Calculated properties

Task: estimate the DFT (r2SCAN) result for Ti4SiC2Sb (space group P-6m2, #187).
Answer: number of electrons in occupied 5s states per Sb atom 1.6, occupied Sb 5s band centre relative to EF -10.39 eV and number of electrons in occupied 5p states per Sb atom 3.5

Task: estimate the DFT (r2SCAN) result for Ti3Ta3Ir2 (space group R32, #155).
Answer: number of electrons in occupied 3d states per Ti atom 2.9, occupied Ti 3d band centre relative to EF -1.56 eV, number of electrons in occupied 5d states per Ta atom 4.1, occupied Ta 5d band centre relative to EF -2.14 eV, number of electrons in occupied 5d states per Ir atom 7.8 and occupied Ir 5d band centre relative to EF -3.39 eV

Q: What does DFT (r2SCAN) give for ScIrPdSn (space group F-43m, #216)?
A: The number of electrons in occupied 5s states per Sn atom is 1.3, the occupied Sn 5s band centre relative to EF is -8.67 eV, the number of electrons in occupied 5p states per Sn atom is 2.9 and the occupied Sn 5p band centre relative to EF is -4.17 eV.

Q: What does DFT (r2SCAN) give for YSc2ZrO (space group P4/mmm)?
A: The number of electrons in occupied 4d states per Y atom is 2.2, the occupied Y 4d band centre relative to EF is -1.34 eV, the number of electrons in occupied 3d states per Sc atom is 1.7, the occupied Sc 3d band centre relative to EF is -1.47 eV, the number of electrons in occupied 4d states per Zr atom is 3.1 and the occupied Zr 4d band centre relative to EF is -0.96 eV.

Task: estimate the DFT (r2SCAN) result for Nb3AuGa2 (space group Cmmm, #65).
Answer: number of electrons in occupied 4d states per Nb atom 4.3, occupied Nb 4d band centre relative to EF -2.20 eV, number of electrons in occupied 5d states per Au atom 9.4, occupied Au 5d band centre relative to EF -5.44 eV, number of electrons in occupied 4s states per Ga atom 1.1 and occupied Ga 4s band centre relative to EF -7.20 eV

Task: estimate the DFT (r2SCAN) result for SrMgNiGe2 (space group I-4m2, #119).
Answer: number of electrons in occupied 3d states per Ni atom 9.0, occupied Ni 3d band centre relative to EF -1.34 eV, number of electrons in occupied 4s states per Ge atom 1.6, occupied Ge 4s band centre relative to EF -8.53 eV, number of electrons in occupied 4p states per Ge atom 3.7 and occupied Ge 4p band centre relative to EF -2.42 eV

Task: estimate the DFT (r2SCAN) result for Ba3In2Si3 (space group Cmcm).
Answer: number of electrons in occupied 5p states per Ba atom 5.9, occupied Ba 5p band centre relative to EF -14.08 eV, number of electrons in occupied 5s states per In atom 1.2, occupied In 5s band centre relative to EF -6.13 eV, number of electrons in occupied 5p states per In atom 2.2 and occupied In 5p band centre relative to EF -3.60 eV

Task: estimate the DFT (r2SCAN) result for RhAuGe2 (space group R-3m, #166).
Answer: number of electrons in occupied 4d states per Rh atom 8.4, occupied Rh 4d band centre relative to EF -3.32 eV, number of electrons in occupied 5d states per Au atom 9.6, occupied Au 5d band centre relative to EF -4.43 eV, number of electrons in occupied 4s states per Ge atom 1.5 and occupied Ge 4s band centre relative to EF -8.77 eV

Q: What does DFT (r2SCAN) give for Y3ScP4 (space group Cmmm, #65)?
A: The number of electrons in occupied 4d states per Y atom is 2.0, the number of electrons in occupied 3d states per Sc atom is 1.7, the number of electrons in occupied 3p states per P atom is 4.0 and the occupied P 3p band centre relative to EF is -2.27 eV.

Task: estimate the DFT (r2SCAN) result for La5Pd6 (space group Cmmm, #65).
Answer: number of electrons in occupied 5d states per La atom 2.0, occupied La 5d band centre relative to EF -2.22 eV, number of electrons in occupied 4f states per La atom 0.2, occupied La 4f band centre relative to EF -2.29 eV, number of electrons in occupied 4d states per Pd atom 9.2 and occupied Pd 4d band centre relative to EF -3.29 eV

Q: What does DFT (r2SCAN) give for Ca3Au2Bi (space group P-3m1, #164)?
A: The number of electrons in occupied 5d states per Au atom is 9.9, the occupied Au 5d band centre relative to EF is -4.64 eV, the number of electrons in occupied 6s states per Bi atom is 1.8, the occupied Bi 6s band centre relative to EF is -11.08 eV, the number of electrons in occupied 6p states per Bi atom is 4.8 and the occupied Bi 6p band centre relative to EF is -2.36 eV.

Task: estimate the DFT (r2SCAN) result for LuRuB2 (space group Pnma, #62).
Answer: number of electrons in occupied 5d states per Lu atom 2.1, occupied Lu 5d band centre relative to EF -3.10 eV, number of electrons in occupied 4f states per Lu atom 14, occupied Lu 4f band centre relative to EF -4.12 eV, number of electrons in occupied 4d states per Ru atom 7.1 and occupied Ru 4d band centre relative to EF -2.98 eV

Task: estimate the DFT (r2SCAN) result for NiCu14Sn (space group Amm2, #38).
Answer: number of electrons in occupied 3d states per Ni atom 9.0, occupied Ni 3d band centre relative to EF -1.69 eV, number of electrons in occupied 3d states per Cu atom 9.8, occupied Cu 3d band centre relative to EF -3.06 eV, number of electrons in occupied 5s states per Sn atom 1.5 and occupied Sn 5s band centre relative to EF -8.71 eV

Q: What does DFT (r2SCAN) give for La2Pd6SiB (space group R-3m, #166)?
A: The number of electrons in occupied 5d states per La atom is 1.9, the occupied La 5d band centre relative to EF is -2.91 eV, the number of electrons in occupied 4f states per La atom is 0.2, the occupied La 4f band centre relative to EF is -2.60 eV, the number of electrons in occupied 4d states per Pd atom is 9.2 and the occupied Pd 4d band centre relative to EF is -3.52 eV.

Task: estimate the r2SCAN+U result for FeAl(BO3)2 (space group R-3, #148).
Answer: number of electrons in occupied 2p states per O atom 5.0 and occupied O 2p band centre relative to the VBM -3.12 eV

Q: What does r2SCAN+rVV10 give for C12H20MnN6O8S2 (space group C2/m)?
A: The number of electrons in occupied 3d states per Mn atom is 5.2, the occupied Mn 3d band centre relative to the VBM is -1.67 eV, the number of electrons in occupied 2p states per C atom is 2.5, the occupied C 2p band centre relative to the VBM is -6.36 eV, the number of electrons in occupied 2p states per O atom is 4.8 and the occupied O 2p band centre relative to the VBM is -5.17 eV.

Q: What does DFT (r2SCAN) give for Cu3Ni3Te8 (space group R-3m, #166)?
A: The number of electrons in occupied 5p states per Te atom is 4.4 and the occupied Te 5p band centre relative to EF is -3.50 eV.

Q: What does DFT (r2SCAN) give for SrLa3Pd8 (space group R3m, #160)?
A: The number of electrons in occupied 5d states per La atom is 2.1, the occupied La 5d band centre relative to EF is -2.74 eV, the number of electrons in occupied 4f states per La atom is 0.2, the occupied La 4f band centre relative to EF is -2.43 eV, the number of electrons in occupied 4d states per Pd atom is 9.3 and the occupied Pd 4d band centre relative to EF is -3.04 eV.

Task: estimate the DFT (r2SCAN) result for BiIr4S8 (space group C2/m).
Answer: number of electrons in occupied 3p states per S atom 4.4 and occupied S 3p band centre relative to EF -4.65 eV

Q: What does r2SCAN+U+rVV10 give for SnVF2 (space group C2/m, #12)?
A: The number of electrons in occupied 2p states per F atom is 5.6 and the occupied F 2p band centre relative to EF is -7.57 eV.

Q: What does r2SCAN+rVV10 give for Hg3SnSe2F6 (space group P-3m1)?
A: The number of electrons in occupied 4p states per Se atom is 4.5, the occupied Se 4p band centre relative to the VBM is -1.47 eV, the number of electrons in occupied 2p states per F atom is 5.7 and the occupied F 2p band centre relative to the VBM is -2.07 eV.

Q: What does DFT (r2SCAN) give for V2O2(CN2) (space group P-3m1)?
A: The number of electrons in occupied 3d states per V atom is 3.2, the occupied V 3d band centre relative to the VBM is -2.61 eV, the number of electrons in occupied 2p states per C atom is 1.9, the occupied C 2p band centre relative to the VBM is -6.81 eV, the number of electrons in occupied 2p states per O atom is 4.9 and the occupied O 2p band centre relative to the VBM is -5.24 eV.

Task: estimate the DFT (r2SCAN) result for Cr2PtN (space group Pmmn, #59).
Answer: number of electrons in occupied 3d states per Cr atom 4.7, occupied Cr 3d band centre relative to EF -2.71 eV, number of electrons in occupied 5d states per Pt atom 9.0, occupied Pt 5d band centre relative to EF -3.40 eV, number of electrons in occupied 2p states per N atom 4.2 and occupied N 2p band centre relative to EF -5.83 eV

Task: estimate the DFT (r2SCAN) result for LaMgCu2Al (space group I-4m2).
Answer: number of electrons in occupied 3p states per Al atom 2.8 and occupied Al 3p band centre relative to EF -2.36 eV

Task: estimate the r2SCAN+rVV10 result for Pb2AcPaSe6 (space group R3, #146).
Answer: number of electrons in occupied 6s states per Pb atom 1.9, occupied Pb 6s band centre relative to the VBM -6.80 eV, number of electrons in occupied 6p states per Pb atom 1.5, number of electrons in occupied 6d states per Ac atom 1.7, number of electrons in occupied 5f states per Ac atom 0.5 and occupied Ac 5f band centre relative to the VBM -2.62 eV

Q: What does DFT (r2SCAN) give for YMgAl (space group P63/mmc, #194)?
A: The number of electrons in occupied 4d states per Y atom is 2.6, the occupied Y 4d band centre relative to EF is -1.67 eV, the number of electrons in occupied 3p states per Al atom is 2.7 and the occupied Al 3p band centre relative to EF is -1.77 eV.

Q: What does r2SCAN+rVV10 give for C18H24CuN6O6 (space group P-1, #2)?
A: The number of electrons in occupied 2p states per C atom is 2.6, the occupied C 2p band centre relative to the VBM is -5.68 eV, the number of electrons in occupied 2p states per O atom is 4.8 and the occupied O 2p band centre relative to the VBM is -4.16 eV.

Q: What does DFT (r2SCAN) give for ScPt3Ga2 (space group P63/mmc, #194)?
A: The number of electrons in occupied 3d states per Sc atom is 1.7, the occupied Sc 3d band centre relative to EF is -2.97 eV, the number of electrons in occupied 5d states per Pt atom is 9.0, the occupied Pt 5d band centre relative to EF is -4.03 eV, the number of electrons in occupied 4s states per Ga atom is 1.2 and the occupied Ga 4s band centre relative to EF is -7.64 eV.

Task: estimate the DFT (r2SCAN) result for KEu(SO4)2·H2O (space group P21/c, #14).
Answer: number of electrons in occupied 1s states per H atom 0.3, occupied H 1s band centre relative to the VBM -6.85 eV, number of electrons in occupied 3p states per S atom 1.2, occupied S 3p band centre relative to the VBM -6.06 eV, number of electrons in occupied 2p states per O atom 4.9 and occupied O 2p band centre relative to the VBM -2.89 eV

Task: estimate the DFT (r2SCAN) result for LaNiPd2Ga4 (space group R-3m, #166).
Answer: number of electrons in occupied 5d states per La atom 2.1, occupied La 5d band centre relative to EF -2.07 eV, number of electrons in occupied 4f states per La atom 0.1, occupied La 4f band centre relative to EF -1.43 eV, number of electrons in occupied 3d states per Ni atom 8.9 and occupied Ni 3d band centre relative to EF -2.00 eV

Q: What does r2SCAN+rVV10 give for Sb3AsTe3 (space group R-3m, #166)?
A: The number of electrons in occupied 5s states per Sb atom is 1.9, the occupied Sb 5s band centre relative to EF is -9.48 eV, the number of electrons in occupied 5p states per Sb atom is 2.8, the occupied Sb 5p band centre relative to EF is -4.18 eV, the number of electrons in occupied 4s states per As atom is 1.8 and the occupied As 4s band centre relative to EF is -11.01 eV.

Q: What does DFT (r2SCAN) give for Ta2Fe3Pt (space group P63/mmc, #194)?
A: The number of electrons in occupied 5d states per Ta atom is 4.1, the occupied Ta 5d band centre relative to EF is -2.40 eV, the number of electrons in occupied 3d states per Fe atom is 6.7, the occupied Fe 3d band centre relative to EF is -2.92 eV, the number of electrons in occupied 5d states per Pt atom is 8.8 and the occupied Pt 5d band centre relative to EF is -4.79 eV.